DFT results

When an O atom (bonded to 2 Ga and 1 Zn; 2.88 Å from the defect) at an O vacancy holding one H (charge +1; as H on metal; the missing O was bonded to 1 In, 1 Ga and 1 Zn; nearest metals Ga at 1.7 Å, Zn at 2.0 Å, In at 2.3 Å, Ga at 2.8 Å and Ga at 3.3 Å) in amorphous InGaZnO<sub>4</sub> with a low mass density of 5.53 g cm⁻³ is calculated with DFT (r2SCAN) (remark: not checked against measurements; a learned potential made the glass; includes a lasting rearrangement of the glass; without the cell's charged background, about 0.2 eV higher per unit of positive charge; with the core hole its sign may differ), the O 1s XPS binding energy shift (initial-state approximation) referenced to the mean of all O sites in the defect-free film is 0.54 eV and the ΔE<sub>B</sub>(O 1s, initial state) with respect to the same site in the defect-free cell is 0.15 eV.